Relaxed structures from a DFT study of the reaction SiH2Cl2* → SiH2Cl* + Cl* on Si-terminated MnP-type RhSi(011) (axes b < a < c) precovered with 4.4 CH2CHCH2 per nm²

They can include metastable forms and reference structures, such as a clean host or a free molecule. Learned potentials proposed many of the starting structures, and made any amorphous part.

A slab (C21H35Rh48Si48), relaxed in rev-vdW-DF2 with the first 48 atoms held:
152
Lattice="13.2151 0 0 -5.5688 11.9845 0 0 0 25" pbc="T T F"
Si 12.645 1.027 6
Si 5.431 1.414 6
Si 7.949 4.023 6
Si 0.735 4.41 6
Si 3.253 7.019 6
Si 9.255 7.406 6
Si -1.443 10.016 6
Si 4.559 10.403 6
Rh 10.353 0.718 6.726
Rh 1.421 2.201 6.726
Rh 5.657 3.714 6.726
Rh 9.94 5.197 6.726
Rh 0.961 6.71 6.726
Rh 5.244 8.194 6.726
Rh -3.735 9.707 6.726
Rh 0.548 11.19 6.726
Rh 3.475 0.243 6.992
Rh 7.711 1.756 6.992
Rh -1.221 3.239 6.992
Rh 3.015 4.752 6.992
Rh 7.298 6.235 6.992
Rh -1.681 7.748 6.992
Rh 2.602 9.231 6.992
Rh 6.838 10.744 6.992
Si 3.701 2.543 7.718
Si 9.702 2.93 7.718
Si -0.995 5.539 7.718
Si 5.006 5.926 7.718
Si 7.524 8.535 7.718
Si 0.31 8.922 7.718
Si 2.828 11.531 7.718
Si -4.386 11.918 7.718
Si 0.161 2.173 8.795
Si 6.162 2.559 8.795
Si 8.68 5.169 8.795
Si 1.466 5.556 8.795
Si 3.984 8.165 8.795
Si -3.23 8.552 8.795
Si -0.712 11.161 8.795
Si 5.289 11.548 8.795
Rh 6.848 0.35 9.521
Rh 11.084 1.863 9.521
Rh 2.152 3.346 9.521
Rh 6.388 4.859 9.521
Rh -2.544 6.343 9.521
Rh 1.692 7.856 9.521
Rh 5.975 9.339 9.521
Rh -3.004 10.852 9.521
Rh 4.233 1.395 9.716
Rh 8.455 2.95 9.743
Rh -0.452 4.417 9.739
Rh 3.745 5.92 9.715
Rh 3.354 10.374 9.703
Rh 7.559 11.917 9.696
Rh 8.048 7.373 9.75
Rh -0.938 8.934 9.856
Si 9.106 0.719 10.444
Si 1.935 1.071 10.433
Si 4.419 3.694 10.449
Si 8.237 9.706 10.443
Si 10.477 4.09 10.464
Si 5.767 7.076 10.481
Si 1.071 10.084 10.528
Si -0.272 6.698 10.584
Si 0.863 3.434 11.643
Si 6.954 3.709 11.62
Si 11.613 0.809 11.68
Si 9.512 6.394 11.66
Si 2.238 6.784 11.652
Si 4.762 9.376 11.678
Si -2.476 9.783 11.668
Si 5.65 0.368 11.754
Rh 6.803 10.565 12.125
Rh 3.302 0.135 12.172
Rh 7.698 1.51 12.191
Rh -1.431 3.156 12.18
Rh 2.971 4.538 12.181
Rh 2.444 9.168 12.209
Rh 0.656 1.127 12.394
Rh 7.192 6.086 12.354
Rh 4.508 7.097 12.423
Rh 8.782 8.593 12.404
Rh 4.122 11.559 12.359
Rh 4.983 2.595 12.477
Rh 9.122 4.053 12.453
Rh -1.752 7.576 12.467
Rh 0.285 5.561 12.641
Rh -0.229 10.055 12.643
Si 2.678 2.245 12.965
Si 5.187 4.909 12.965
Si 6.489 8.358 13.246
Si 9.947 1.871 13.288
Si -2.032 5.254 13.276
Si 0.704 7.915 13.291
Si -4.337 10.926 13.268
Si 1.899 11.31 13.342
H -2.503 10.243 14.323
C 8.93 4.74 14.539
C 7.933 5.795 14.465
C -2.023 8.166 14.534
C -1.669 9.574 14.502
C 1.282 4.769 14.703
H 2.369 4.869 14.661
H 8.325 6.782 14.73
H -0.603 1.41 14.815
H 0.872 3.763 14.805
H -3.087 8.02 14.768
H 8.529 3.781 14.896
C -0.508 10.258 14.859
C 10.329 5.085 14.989
H 7.001 5.572 14.993
C 0.506 5.872 14.99
H -0.64 11.325 15.037
C 10.439 1.535 15.148
C 1.053 7.264 15.074
H 4.016 8.027 15.108
H 8.199 0.62 15.24
H 2.147 7.25 15.187
H -1.403 7.539 15.178
C 6.142 8.52 15.154
C -4.475 10.979 15.221
C 2.058 11.668 15.248
H 10.262 0.452 15.273
H 5.939 9.597 15.288
H 7.658 11.18 15.334
H -0.504 5.703 15.371
H 0.308 9.777 15.394
C 11.859 1.813 15.508
H 10.805 4.233 15.494
H 1.697 1.072 15.596
C 4.967 7.705 15.553
H -4.285 9.978 15.644
H 3.771 10.331 15.573
H 10.361 5.96 15.659
H 7.041 8.275 15.74
H 1.098 11.906 15.723
H 9.753 2.051 15.844
C 1.884 0.041 15.919
H 0.634 7.843 15.907
C 2.795 10.609 15.99
C 4.966 6.633 16.361
C -0.944 2.471 16.598
H 4.046 6.084 16.573
H 0.116 2.604 16.821
H 5.876 6.284 16.856
C -2.772 11.811 16.874
C 2.37 9.968 17.086
H -2.548 10.804 17.235
H 3.347 0.652 17.33
H 11.562 2.882 17.322
H 2.974 9.192 17.558
H 1.41 10.209 17.552
